K₄N₈TiU₃ [C2] by r2SCAN → number of 3d electrons per titanium atom in filled states 2.2, titanium 3d band centre (filled states only, valence band top at zero) -3.16 eV, number of 2p electrons per nitrogen atom in filled states 3.9, nitrogen 2p band centre (filled states only, valence band top at zero) -2.89 eV
BaCuIrNi [R3m] by r2SCAN → number of 3d electrons per copper atom in filled states 9.7, band center ε_3d − EF of occupied Cu states -3.16 eV
Ag₅IrSc₆ [Cmmm] by r2SCAN → number of 3d electrons per scandium atom in filled states 1.9, band center ε_3d − EF of occupied Sc states -1.97 eV, number of 5d electrons per iridium atom in filled states 8.1, band center ε_5d − EF of occupied Ir states -2.89 eV, number of 4d electrons per silver atom in filled states 9.7, band center ε_4d − EF of occupied Ag states -5.38 eV
Eu6In2NH [Fm-3m] by r²SCAN+rVV10 → number of 5d electrons per europium atom in filled states 1.4, band center ε_5d − EF of occupied Eu states -1.90 eV, number of 4f electrons per europium atom in filled states 6.8, band center ε_4f − EF of occupied Eu states -0.37 eV, number of 5s electrons per indium atom in filled states 1.1, band center ε_5s − EF of occupied In states -5.08 eV
C₆H₁₈AsCl₂NSi₂ [P1̄] by r²SCAN+rVV10 → number of 2p electrons per carbon atom in filled states 3.7, carbon 2p band centre (filled states only, valence band top at zero) -3.28 eV, number of 4s electrons per arsenic atom in filled states 1.7, arsenic 4s band centre (filled states only, valence band top at zero) -9.19 eV, number of 4p electrons per arsenic atom in filled states 2.0, arsenic 4p band centre (filled states only, valence band top at zero) -3.41 eV
AsCdSbSn [I2₁2₁2₁] by r²SCAN+rVV10 → number of 4d electrons per cadmium atom in filled states 10, band center ε_4d − EF of occupied Cd states -8.80 eV, number of 5s electrons per tin atom in filled states 1.4, band center ε_5s − EF of occupied Sn states -8.09 eV, number of 5p electrons per tin atom in filled states 2.3, number of 5s electrons per antimony atom in filled states 1.7
As₂Ba₆Pt [C2/m] by r²SCAN+rVV10 → number of 4p electrons per arsenic atom in filled states 5.0, band center ε_4p − EF of occupied As states -1.84 eV
ErRuGe [Pnma] by r2SCAN → number of 4p electrons per germanium atom in filled states 2.8, band center ε_4p − EF of occupied Ge states -3.21 eV
BLa₂Pt₈ [Amm2] by r2SCAN → number of 2p electrons per boron atom in filled states 2.5, band center ε_2p − EF of occupied B states -4.34 eV
hematophanite (ClFe₃O₈Pb₄) by r²SCAN+U → number of 2p electrons per oxygen atom in filled states 5.1, oxygen 2p band centre (filled states only, valence band top at zero) -2.73 eV, number of 3p electrons per chlorine atom in filled states 5.5, chlorine 3p band centre (filled states only, valence band top at zero) -2.15 eV
SrMnSi4O10 [P4/ncc] by r²SCAN+U → number of 3d electrons per manganese atom in filled states 5.1, manganese 3d band centre (filled states only, valence band top at zero) -3.14 eV, number of 3p electrons per silicon atom in filled states 0.9, silicon 3p band centre (filled states only, valence band top at zero) -6.91 eV, number of 2p electrons per oxygen atom in filled states 5.2, oxygen 2p band centre (filled states only, valence band top at zero) -4.91 eV
InRuSc₂ [P4/mmm] by r2SCAN → number of 3d electrons per scandium atom in filled states 1.8, band center ε_3d − EF of occupied Sc states -1.95 eV, number of 4d electrons per ruthenium atom in filled states 7.5, band center ε_4d − EF of occupied Ru states -2.15 eV, number of 5s electrons per indium atom in filled states 1.2, band center ε_5s − EF of occupied In states -5.91 eV
Br₂Cs₅P₂ [Cmce] by r²SCAN+rVV10 → number of 5p electrons per cesium atom in filled states 6.0, cesium 5p band centre (filled states only, valence band top at zero) -10.41 eV, number of 3p electrons per phosphorus atom in filled states 4.2, phosphorus 3p band centre (filled states only, valence band top at zero) -2.25 eV, number of 4p electrons per bromine atom in filled states 5.8, bromine 4p band centre (filled states only, valence band top at zero) -4.64 eV
GeScTb [I4/mmm] by r2SCAN → number of 4p electrons per germanium atom in filled states 3.3, band center ε_4p − EF of occupied Ge states -2.23 eV
Ag₄Bi₃SnSr₂ [P4̄m2] by r²SCAN+rVV10 → number of 4d electrons per silver atom in filled states 9.8, band center ε_4d − EF of occupied Ag states -4.97 eV, number of 5s electrons per tin atom in filled states 1.7, band center ε_5s − EF of occupied Sn states -6.97 eV, number of 5p electrons per tin atom in filled states 3.0, band center ε_5p − EF of occupied Sn states -2.62 eV
Cs₂Mg₂SeTe₂ [C2/m] by r²SCAN+rVV10 → number of 4p electrons per selenium atom in filled states 5.5, selenium 4p band centre (filled states only, valence band top at zero) -0.93 eV
La₄PSSb₂ [P2/m] by r²SCAN+rVV10 → number of 5d electrons per lanthanum atom in filled states 2.0, number of 4f electrons per lanthanum atom in filled states 0.2, band center ε_4f − EF of occupied La states -1.97 eV, number of 5s electrons per antimony atom in filled states 1.5, band center ε_5s − EF of occupied Sb states -8.92 eV, number of 5p electrons per antimony atom in filled states 3.7
Cu5Au6Sb [P2/m] by r2SCAN → number of 5p electrons per antimony atom in filled states 3.7, band center ε_5p − EF of occupied Sb states -4.39 eV
KRaAsS4 [P21/m] by r²SCAN+rVV10 → number of 3p electrons per potassium atom in filled states 6.0, potassium 3p band centre (filled states only, valence band top at zero) -12.89 eV, number of 4s electrons per arsenic atom in filled states 1.4, arsenic 4s band centre (filled states only, valence band top at zero) -12.81 eV, number of 4p electrons per arsenic atom in filled states 2.8, number of 3p electrons per sulfur atom in filled states 4.8
Cu₄Ni₁₅Ta [P4/mmm] by r2SCAN → number of 5d electrons per tantalum atom in filled states 4.1, band center ε_5d − EF of occupied Ta states -3.65 eV, number of 3d electrons per nickel atom in filled states 8.8, band center ε_3d − EF of occupied Ni states -2.01 eV, number of 3d electrons per copper atom in filled states 9.7, band center ε_3d − EF of occupied Cu states -3.02 eV
Ge₃Ni₄PY₂ [P4mm] by r2SCAN → number of 4d electrons per yttrium atom in filled states 2.2, band center ε_4d − EF of occupied Y states -2.94 eV, number of 3d electrons per nickel atom in filled states 8.9, band center ε_3d − EF of occupied Ni states -2.16 eV, number of 4s electrons per germanium atom in filled states 1.4, band center ε_4s − EF of occupied Ge states -9.45 eV
O₁₂Sb₃TlZn₄ [R3] by r2SCAN → number of 6s electrons per thallium atom in filled states 1.9, thallium 6s band centre (filled states only, valence band top at zero) -2.60 eV, number of 6p electrons per thallium atom in filled states 0.6, thallium 6p band centre (filled states only, valence band top at zero) -3.21 eV, number of 3d electrons per zinc atom in filled states 9.9, zinc 3d band centre (filled states only, valence band top at zero) -4.58 eV
Cs3NaCe3Te8 [R-3m] by r²SCAN+rVV10 → number of 5p electrons per cesium atom in filled states 6.0, cesium 5p band centre (filled states only, valence band top at zero) -8.63 eV, number of 5d electrons per cerium atom in filled states 2.2, number of 4f electrons per cerium atom in filled states 1.1, cerium 4f band centre (filled states only, valence band top at zero) -0.70 eV, number of 5s electrons per tellurium atom in filled states 1.7
As₂Cl₃Hg₃Tl [Pbcm] by r²SCAN+rVV10 → number of 6s electrons per thallium atom in filled states 2.0, thallium 6s band centre (filled states only, valence band top at zero) -3.44 eV, number of 6p electrons per thallium atom in filled states 0.9, number of 5d electrons per mercury atom in filled states 9.9, mercury 5d band centre (filled states only, valence band top at zero) -6.17 eV, number of 4s electrons per arsenic atom in filled states 1.7